DFT results

Within r2SCAN meta-GGA, ordered LiMgRhIn$_{0.5}$Ga$_{0.5}$ (P-4m2, tetragonal) is found to have a field gradient's asymmetry (Ga) of 0.00, a quadrupole coupling size (Ga) of 3.62 MHz and a highest NQR line (Ga) of 1.81 MHz.